DFT results

gaseous Si(OH)3(OMe), name: trihydroxy(methoxy)silane by ωB97X-D3(BJ) → shortest center-to-ligand Si-O distance 1.627 Å, longest Si(center)–O(ligand) distance 1.638 Å, θ_min(O–Si–O) 106 deg, largest oxygen–silicon–oxygen bond angle 115 deg
O interstitial in amorphous In-Ga-O (In:Ga = 1:1), at a site where it rests at charge 0 as a peroxide ion, with O bonded to Ga at 1.90 Å, In at 2.43 Å, and O bonded to In at 2.12 Å, In at 2.14 Å, Fermi level at the conduction band minimum, against ½O2 by HISS (remark: a learned potential made the glass; not checked against measurements, and a related check on crystals missed; one site in one model) → defect formation energy, q = 0 0.92 eV, defect formation energy, q = -2 -1.21 eV
hydroxylated monoclinic ZrO2(-111), with 4.5 bridging OH per nm², surface O atom (bonded to 2 H and Zr; donating an H bond to S; 0.5 Å above the adsorbate-free surface's top heavy atom) beside reacted BuSH (split into C4H9S (on Zr) and H (on O)), coverage 0.75 per nm² by r²SCAN ΔSCF on r²SCAN+rVV10 geometries (remark: its lab check passed, but had no case like this; other products may be lower) → oxygen 1s ionisation energy referred to the adsorbate-free surface's vacuum level after calibration against a single measured line 537.91 eV, O 1s BE shift from the substrate signal 3.25 eV, O 1s CLS in the initial-state approximation, relative to the substrate peak 1.66 eV, final-state (screening) contribution to the O 1s binding energy shift from the substrate line 1.59 eV
amorphous Si3N4 with surface concentrations [F] = 4.3 nm⁻² and [NH] = 4.3 nm⁻², etch step (*N)SiF3 + HCl(g) → *NH + SiClF3(g) (HCl breaking the last Si-N back bond; once the site has reacted with 2 HF), at the Si that starts bonded to F at 1.57, F at 1.57, F at 1.58 and N at 1.68 Å, whose 1.68 Å bond breaks, 1.16 nm² cell by r²SCAN+rVV10 (remark: not checked against measurements; its edge-sharing tetrahedra may be unusually reactive; one patch of a glass that a learned potential made; one site of one small amorphous model; the reference surface relaxed to a lower form; the surface is metastable, as it has a lower form) → reaction energy from separated reactants to separated products 0.14 eV, energy of the adsorbed products relative to the separated reactants -0.22 eV, desorption energy of the gas-phase product 0.36 eV
HfSiO4 in I41/amd, P on Si's site next to a vacancy of Si, in its lowest form at each charge by DD-r²SCAN (remark: not checked against measurements) → relaxation volume in charge state 0 1.2 Å3
initially clean Ir(111) after adsorption of 15.7 H atoms per nm², 0.76 nm² cell by r²SCAN+rVV10 → number of cleaved back bonds in the supercell 0.0
the reaction MoOBr4* → MoOBr3* + Br* on Si-terminated hexagonal MoSi2(10-11) by RPBE//rev-vdW-DF2 (remark: the surface itself rearranges; the top lies below the separated reactants or products) → transition-state energy relative to the adsorbed reactant -0.01 eV, ETS relative to the gas-phase reactant -1.51 eV
NZr in Fm-3m, No. 225, 1/2[1-10](110) slip by RPBE on r²SCAN geometries (remark: not checked against measurements) → γus (normal relaxation only) 1218 mJ/m²
unfunctionalized Cu2O(111), ordered monolayer of the alcohol C8H18O (R-OH → RO* + H*, R = octyl, H* on a surface anion), 3.23 molecules per nm², 1 per cell by rev-vdW-DF2 (remark: this kind of calculation missed its lab check; such changes were mostly too negative; a non-stoichiometric surface may be more stable; protons moved, so the layer isn't quite the equation's product; includes a rearrangement of the surface) → ΔΦ (vacuum level shift, no band bending) -1.89 eV
O-vacancy defect near the interface of an amorphous SiO2 film on amorphous InGaZnO4 (model #2), 1.8 Å into the amorphous SiO2 from interface 1, total charge 0, reaction: Si-Si + HF → Si-F + H-Si by RPBE + transition-state theory with a kT/h prefactor (remark: one path at one site in one model; may include a change elsewhere in the stack; not checked against measurements) → common logarithm of the zero-point-corrected back-reaction rate in s⁻¹ at 125 °C -24.7, common logarithm of the zero-point-corrected back-reaction rate in s⁻¹ at 400 °C -9.1
InGaZnO4 (amorphous, low density, 4.75 g/cm³), O atom (neighbours Zn at 1.93 Å (which has 3 O), In at 2.09 Å (4 O), In at 2.09 Å (5 O); 2.86 Å from the defect) at an O vacancy holding one H (charge +1; as H on metal; the missing O was bonded to 2 In, 1 Ga and 1 Zn; nearest metals Zn at 2.1 Å, Ga at 2.2 Å, In at 2.6 Å, In at 2.7 Å and Ga at 3.3 Å) by HSE06 on r²SCAN geometries (remark: such values missed their lab check; a learned potential made the glass) → nuclear quadrupole coupling constant C_Q of ¹⁷O 6.10 MHz, ηQ 0.40
amorphous phase of In-Ga-Zn-O with 2:1:2 cation stoichiometry, O atom (bonded to 2 In and 2 Zn; 3.24 Å from the defect) at an O vacancy holding one H (charge +1; as H on metal; the missing O was bonded to 3 In; nearest metals In at 2.1 Å, In at 2.1 Å, In at 2.6 Å, In at 3.3 Å and Zn at 3.5 Å) by LAK on r²SCAN geometries (remark: such values missed their lab check; a learned potential made the glass) → nuclear quadrupole coupling constant C_Q of ¹⁷O 3.23 MHz